Calculations on AlSi3C3N (R3m) (start: r²SCAN) with G0W0@r2SCAN yield a minimum over k of Ec(k) − Ev(k) in r2SCAN-based G0W0 of 3.77 eV and a ΔEg (direct minus fundamental, G0W0 from r²SCAN) of 1.11 eV. With linear response in r2SCAN, we obtain for Ir3Si2 (P-3m1) a total EPC strength of 0.17.